Computed values

When O5 P1 Sb1 (No. 15) is calculated with HSE06 hybrid DFT, the calculated direct band gap is 4.94 eV.
We ran HSE06 hybrid DFT on MgTa2O4 (Pnnm) and found that its calculated direct band gap is 2.55 eV.
When Cu5 S4 Y1 (No. 2) is calculated with r2SCAN+rVV10, the calculated direct band gap is 1.34 eV.
When O6 Sn1 Zr2 (No. 14) is calculated with r2SCAN+rVV10, the calculated direct band gap is 4.20 eV.
We ran r2SCAN meta-GGA on In1 O3 W1 (No. 2) and found that its calculated direct band gap is 1.84 eV.
When Na8ZnMn2O3F8 (P3m1) is calculated with HSE06 hybrid DFT, the calculated direct band gap is 1.97 eV, the density ρ is 3.34 g cm⁻³ and the signed distance to the hull of all other phases (positive above) is 26 meV atom⁻¹.
When tetragonal scheelite bismuth vanadate is calculated with r2SCAN meta-GGA, the calculated direct band gap is 2.49 eV.
We ran r2SCAN+rVV10 on K3 Sb2 Sm1 (No. 164) (nonmagnetic calculation) (remark: 4f levels left out) and found that its calculated direct band gap is 0.93 eV.
When Hg3SeS2 (Cc) is calculated with HSEsol, the calculated direct band gap is 0.09 eV, the density ρ is 7.90 g cm⁻³ and the signed distance to the hull of all other phases (positive above) is 3 meV atom⁻¹.
We ran r2SCAN+U on Ag2 Hf1 O5 V1 (No. 33) and found that its calculated direct band gap is 0.49 eV.
We ran r2SCAN meta-GGA on Au2 Bi2 Ce1 Eu1 O12 Sr1 Y1 (No. 1) and found that its calculated direct band gap is 0.22 eV.
We ran r2SCAN meta-GGA on Ga2 Ge1 Mg1 N4 (No. 7) and found that its calculated direct band gap is 2.57 eV.